DFT results

crystal, space group, case, method, remark, result
amorphous In-Zn-O with In:Zn = 2:1, -, "O atom (bonded to 4 In; 3.95 Å from the defect) at an O vacancy holding one H (charge -1; as H on metal; the missing O was bonded to 2 In and 2 Zn; nearest metals Zn at 2.1 Å, Zn at 2.2 Å, In at 2.5 Å, In at 2.5 Å and In at 3.2 Å)", r²SCAN, "such values missed their lab check; a learned potential made the glass; the structure isn't a minimum in HSE06; it may ionize in a larger cell; metals trap two of the electrons, and in HSE06 such forms are almost never as stable as charge +1; includes a lasting rearrangement of the glass", ¹⁷O QCC (C_Q) 3.82 MHz; EFG asymmetry parameter η 0.52
dissociation of adsorbed Cp into adsorbed cyclo[CCHCHCHCH] and an adsorbed H atom on Rh(100), -, -, r2SCAN+rVV10//rev-vdW-DF2, not checked against measurements, energy of reaction with all species adsorbed separately 0.79 eV
otherwise uncovered (10-10) GaN at a lateral lattice strain of −1.5%, -, "reaction CH3* + H* → CH4(g) (recombinative desorption) at two bonded surface atoms (Ga-CH3 and N-H), 1.28 nm² surface cell", transition-state theory on RPBE//r2SCAN+rVV10, r2SCAN+rVV10 missed its lab check on barriers, log10 k (k in s⁻¹) at 700 °C 1.5; log10 k (k in s⁻¹) at 900 °C 3.5; log10 k (k in s⁻¹) at 1100 °C 4.9
"(0001) surface of α-Al₂O₃, hydroxylated with 15.3 bridging OH per nm²", -, "reaction O-H* + O-Ta(NMe2)4* → (O)2Ta(NMe2)3* + HNMe2 (later ligand exchange; following O-H* + Ta(NMe2)5 → O-Ta(NMe2)4* + HNMe2; the grafted Ta is bonded to one O of the surface), 1.37 nm² supercell", transition-state theory on HSE06-D3(BJ)//r2SCAN+rVV10, r2SCAN+rVV10 missed its lab check on barriers; a lower path may exist, "log₁₀ k at 100 °C (barrier crossing, k in s⁻¹) 5.5; log₁₀ k at 200 °C (barrier crossing, k in s⁻¹) 7.1; log₁₀ k at 300 °C (barrier crossing, k in s⁻¹) 8.2; log₁₀ k at 400 °C (barrier crossing, k in s⁻¹) 8.9"
solid Zn(tmeda)(C4H9)2 (C4H9 has SMILES C[CH-]CC), -, "molecular solid, space group: C2/c, formula units per primitive cell: 2", rev-vdW-DF2, -, ρ 1.203 g/cc; unit-cell length along the unique axis 9.069 Å
"amorphous mixed oxide of indium, gallium and zinc in the atomic proportions 3:1:1", -, "O atom (bonded to 2 In and 1 Ga; to 1 In and 1 Ga without the defect; 3.63 Å from the defect) at an O vacancy (charge 0; the missing O was bonded to 4 In; nearest metals In at 1.8 Å, In at 1.9 Å, In at 2.3 Å, In at 2.8 Å and Zn at 3.8 Å)", r²SCAN, such values missed their lab check; a learned potential made the glass; the structure isn't a minimum in HSE06; includes a lasting rearrangement of the glass, ¹⁷O QCC (C_Q) 5.04 MHz; EFG asymmetry parameter η 0.23
amorphous phase of TeO₂, -, "reaction Te-O + NH3 → Te-NH2 + H-O of one molecule with one Te-O bond, for one representative 1.99 Å Te–O bond, attacked Te coordinated by 4 O, leaving O by 2 Te, Te–O–Te angle 126°", r2SCAN+rVV10, a learned potential made the glass; a higher saddle may lie on the way, ΔZPE‡ relative to the separated gas molecule and glass host 0.03 eV
bare Mo(110), -, "band of the Si-H stretch of SiH bonded to four Mo (one mode per cell) at the reacting site after the step SiH2Cl* → SiH2* + Cl* (earlier: SiH2Cl2 dissociates at its bond to Cl), 1.1 nm² cell", rev-vdW-DF2, the product may have lower forms, mean bond distance of the stretching bonds 1.499 Å
ordered Ga₀.₅Al₀.₅Sb, P-4m2, "Re_Ga defect, ordered alloy, elemental reference states for all atomic chemical potentials", rev-vdW-DF2 with HSE06 band edges, not checked against measurements, formation energy with the Fermi level at midgap 3.65 eV; preferred defect charge q with the electron chemical potential at mid-gap 0.00 e
Si-site Ti at the symmetric tilt grain boundary with (114) boundary plane and [1-10] tilt axis in C11b MoSi₂, -, "Si substitutional site, 0.2 Å off the boundary plane, 1 solute/0.81 nm²", r²SCAN, not checked against measurements, impurity segregation energy with respect to a substitutional lattice site in bulk MoSi₂ (negative if bound) -1.09 eV
Ir, Fm-3m, "randomly placed In atoms on Ir sites, 12.0 defects per 100 lattice sites", GGA-PBEsol, -, closest In···In contact 2.78 Å; minimum interatomic distance r_min for In-Ir pairs 2.68 Å; closest Ir···Ir contact 2.60 Å
"the aqueous cleavage of the Si-Ge bond of Si(OH)2-Ge on an edge of a ten-atom cage cut from silicon and capped with H, as on a (100) face, with Si elsewhere (a cluster model of SiGe) by F⁻", -, "3 further explicit waters, etchant at 1 mol/L, associative path", LC-ωPBE-D3(BJ)/SMD//B3LYP-D4, this method missed its lab check; ωB97M-V's barriers for Ge and SiGe are far above those from measured etch rates, ΔG‡ at 25 °C (maximum rise in G from the reactants or any prior minimum) 48.7 kJ/mol; base-10 logarithm of the per-bond Eyring rate in s⁻¹ at 25 °C and an etchant concentration of 1 mol L⁻¹ 4.3
amorphous HfF4, -, "ligand transfer F* + SnCl4 → Cl* + SnFCl3, which hands Cl to a top Hf atom (originally bonded to 6 F), 1.39 nm² cell", RPBE//r2SCAN+rVV10, r2SCAN+rVV10 missed its lab check on barriers; a higher saddle may lie on the way; a lower path may exist; one site of one small amorphous model, energy barrier from the adsorbed state 0.04 eV; TS energy relative to separated reactants 0.74 eV; reverse activation barrier relative to the adsorbed products -0.04 eV; overall barrier including desorption (largest rise from any state to a later one) 0.78 eV
the aqueous cleavage of the Si-N bond of SiF3-N(SiH3)2 (a cluster model of silicon nitride) by acid hydrolysis with H3O⁺, -, "4 further explicit waters, etchant at 1 mol/L, associative path", LC-ωPBE-D3(BJ)/SMD//B3LYP-D4, "this method missed its lab check; probably too high, as the hydronium must stay beside the bond; ωB97M-V's Si-N barriers are far below those from measured etch rates", ΔG‡ at 25 °C (maximum rise in G from the reactants or any prior minimum) 47.4 kJ/mol; base-10 logarithm of the per-bond Eyring rate in s⁻¹ at 25 °C and an etchant concentration of 1 mol L⁻¹ 4.5
clean Cr₂O₃(01-12), -, "top Cr atom (originally bonded to 5 O) carrying 3 CH3COO (the surface has 3 H on its O atoms), 1.32 nm² surface cell", r2SCAN+rVV10, a state may be metastable, "Bader net atomic charge (NAC) of Cr 1.87 e; total Bader charge of the ligands -2.08 e; outward movement of the Cr atom 1.16 Å; shortest Cr–surface bond length 1.89 Å; Nb(Cr–surface), remaining 3"
amorphous In-Ga-Zn oxide (In:Ga:Zn = 1:3:6), -, "15 O atoms (those within 4 Å of the defect) at an O vacancy holding one H (charge -1; as H on metal; the missing O was bonded to 1 In, 1 Ga and 2 Zn; nearest metals Zn at 1.9 Å, Zn at 2.0 Å, Ga at 2.0 Å, In at 2.2 Å and Zn at 2.8 Å)", r²SCAN, "not checked against measurements; a learned potential made the glass; it may ionize in a larger cell; metals trap two of the electrons, and in HSE06 such forms are almost never as stable as charge +1; without the cell's charged background, about 0.2 eV higher per unit of positive charge", "mean O 1s ΔBE (initial state, same atoms, defective minus defect-free) -0.11 eV"
diamond-cubic Ge, -, "nearest-neighbor V_Ge–N_Ge pair, at the measured lattice, charge 0, spin 1/2, about Cs symmetry, nucleus: Ge with 3 Ge at 2.45 to 2.47 Å, with the most spin", DD-PBE0 on HSE06 geometries, "probably depends on the cell's size; sensitive to the k-mesh; rough, as it's sensitive to the k-mesh; the isotropic part lacks core polarization", isotropic component of the germanium-73 hyperfine tensor -137 MHz; ⁷³Ge axial hyperfine parameter b (defined by A∥ = a + 2b) -12.4 MHz
elementary step SiH₃Cl* → SiH₃* + Cl* on NbSi₂(10-12) (Si termination) with N(CH₃)₂ pre-adsorbed at 3.9 per nm², -, surface cell area 1.53 nm², r2SCAN+rVV10//rev-vdW-DF2, "the same calculation in rev-vdW-DF2 missed its lab check on clean surfaces' barriers; the layer rearranges into a higher form than its reference, and a lower one may exist; any barrier to entering the layer is left out; only an estimate, as no saddle converged", ETS − E(gas-phase reactant) -0.17 eV
amorphous Ga-Zn oxide (Ga:Zn = 5:1), -, "O atom (bonded to 3 Ga; 2.89 Å from the defect) at an O vacancy (charge 0; the missing O was bonded to 3 Ga; nearest metals Ga at 1.5 Å, Ga at 1.6 Å, Ga at 2.1 Å, Ga at 3.6 Å and Ga at 3.7 Å)", r²SCAN, such values missed their lab check; a learned potential made the glass, ¹⁷O QCC (C_Q) 5.07 MHz; EFG asymmetry parameter η 0.59
surface-hydroxylated m-HfO₂(-111) (2.3 OH_t and 2.3 OH_br per nm²), -, "C atom (in C10H24N3W; bonded to N and 3 C; C-N 1.50 Å, C-C 1.53 to 1.54 Å) of the adsorbed product of the step O-H* + W(NtBu)2(NMe2)2 → O-W(NtBu)2(NMe2)* + HNMe2, adsorbed at a surface density of 0.76 × 10¹⁴ per cm²", r2SCAN+rVV10, the product may have lower forms, z coordinate relative to the highest non-hydrogen atom of the slab without adsorbate 1.8 Å
"ZrO₂, polar orthorhombic phase (Pca21)", -, "coherent with the (101) plane of the polar phase at +1% biaxial strain, in its own most stable orientation", r2SCAN+rVV10, not checked against measurements, shortest cell edge in the pseudocubic setting 5.073 Å; length of the middle pseudocubic axis 5.111 Å; longest pseudocubic lattice constant 5.292 Å
individual silver atom adsorbed on the (110) surface of tungsten under an equibiaxial compressive strain of 1.5%, -, -, r2SCAN+rVV10, -, "nearest-neighbour distance to W at the saddle point for the most facile hop 2.70 Å; adatom height at the transition state of the easiest hop, relative to the clean surface's outermost atom 2.32 Å; Bader charge at the saddle point of the lowest-barrier hop -0.13 e; unsigned Hirshfeld spin moment of the adatom in the transition state for the easiest hop 0.00 Bohr magnetons"
crystalline AlSb (F-43m) containing 6.25 Te_Sb impurities per hundred Sb sites (1.1×10²¹ cm⁻³), -, "neutral dopants in a periodic supercell, lattice constants fixed at the undoped r2SCAN+rVV10 values, without SOC", HSE06 on r2SCAN geometries, not checked against measurements, EV(doped) − EV(undoped) with the host cores aligned -0.105 eV; remaining spectral weight at the top of the valence band 97 %; Te-projected weight of the valence-band edge 2.7 %; host-core-aligned shift of the conduction band minimum (CBM) with doping -0.113 eV; unfolded spectral weight of the conduction band minimum 91 %; projection of the CBM state onto Te 6.5 %
InGaZnO₄, -, "recoiling O atom, layered Ga/Zn-ordered phase, axes b < a < c, first shell 1 Ga and 3 In, N = 182, 0 K, initial velocity along [-0.93 1 -0.13], 51° from the nearest neighbour bond, O atom 3.3 Å along the track at 0.7 Å impact parameter, one trajectory, recoil energy 20.6 eV", r2SCAN molecular dynamics, -, final PKA displacement 5.2 Å
reaction ScCp3(g) + 63/5 Al(CH3)2Cl(g) → Al3Sc(s) + 33/10 AlCp(g) + 63/10 Al(CH3)Cl2(g) + 3/2 H2(g) + 87/5 CH3(g), -, -, ωB97M-V with measured sublimation enthalpies and rev-vdW-DF2's formation energy of the solid, this method missed its lab check, enthalpy of reaction at 298 K 36.04 eV
amorphous phase of TiSi₂O₆, -, "one He atom, at one cell's bottleneck, in a ring of 3 Ti, 3 Si and 6 O atoms, centred 2.26 Å from the nearest atom of the undisturbed glass, closest contact He to O 2.40 Å", PBE0-D3(BJ) on r2SCAN+rVV10 geometries, not checked against measurements; a learned potential made the glass, Ea for permeation (highest transition state on the easiest route through the glass vs. the free gas) 0.26 eV
amorphous Al2O3 on amorphous InGaZn4O7, -, added N atom (bonded to 4 Zn at 1.88 to 1.93 Å; 2.1 Å into the amorphous InGaZn4O7 from the interface) at an O vacancy with added N (charge -1; 2.1 Å into the amorphous InGaZn4O7 from the interface) in a stack, HSE06 ΔSCF, atoms' shifts narrowly missed their lab check; one small model of the interface, "XPS binding energy of N 1s from the valence-band edge of amorphous InGaZn₄O₇, with single-line calibration to experiment 392.94 eV"
"substrate-free Hf₀.₅Zr₀.₅O₂ film 5 cation layers thick, cut parallel to the (211) plane of the antipolar Pbca crystal", -, "Miller indices referred to a 10.0 × 5.2 × 5.1 Å cell, alternating Hf and Zr planes, 3 HF adsorbed per 90 Å² cell on each surface", r2SCAN+rVV10, not checked against measurements; sensitive to the arrangement of H, interlayer relaxation between cation layers 1 and 2 relative to the bulk (numbered from the surface with the higher vacuum level) 0.5 %; interlayer relaxation between cation layers 2 and 3 relative to the bulk (numbered from the surface with the higher vacuum level) 0.1 %; interlayer relaxation between cation layers 3 and 4 relative to the bulk (numbered from the surface with the higher vacuum level) 0.0 %; interlayer relaxation between cation layers 4 and 5 relative to the bulk (numbered from the surface with the higher vacuum level) 0.2 %
exchange reaction InH₂F(g) + AlH₃(g) → InH₃(g) + AlH₂F(g), -, -, ωB97X-D3(BJ), -, molar reaction entropy ΔrS at T = 298 K and p = 1 bar -2.2 J/(mol K); zero-point energy correction to the reaction enthalpy 0.4 kJ/mol
SF6 adsorbed on bare Cu(100), -, "coverage 0.99 per nm², reacted: split into SF3 (unbound) and 3 × F (on Cu), 3 S-F bonds opened", vdW-DF2, the same calculation in r2SCAN+rVV10 missed its lab check; other products may be lower, "ΔE_ads, reactive, from the gas phase (exothermic < 0) -3.66 eV"
SiC, P6₃mc, "hexagonal wurtzite, shear plane (0001), shear direction [1-100], cell otherwise free to deform", r²SCAN, -, relative volume change at 1.4% shear strain 0.0 %; relative volume change at 3.5% shear strain 0.0 %; relative volume change at 7% shear strain 0.0 %; relative volume change at 10.5% shear strain -0.1 %; relative volume change at 14% shear strain -0.2 %; relative volume change at 17.5% shear strain -0.4 %
"bare low-quartz SiO₂(0001), reconstructed with surface siloxane bridges, plus 0.7 added HCl per nm²", -, "recoil ejection of Cl from the surface, PKA: outermost Cl with 1 Cl–Si bond to the surface, direction: outward normal, cell: 1.44 nm², temperature: 0 K", r2SCAN+rVV10 on r2SCAN geometries, not checked against measurements, energy required to fully detach neutral Cl without re-optimisation of any atomic positions 5.09 eV